NaBaNbO4 (P-3m1)
functional: PBE
formation energy: -2.55 eV atom⁻¹